{"formula": "gaseous InH2(OiPr)", "case": "name: dihydrido(isopropoxo)indium", "xc": "binary-encounter-Bethe (BEB) theory on G0W0 levels//ωB97X-D3(BJ)", "remark": "not checked against measurements", "electron energy at the peak of the ionisation cross section [eV]": 76}
{"formula": "Mo2N", "sg": "I41/amd", "case": "vanadium interstitial", "xc": "r²SCAN", "remark": "not checked against measurements; the host's order may not be its lowest; the perfect host can distort, which makes this less sure; the ideal crystal is unstable in this method", "heat of solution of V from bulk vanadium [eV]": 4.45}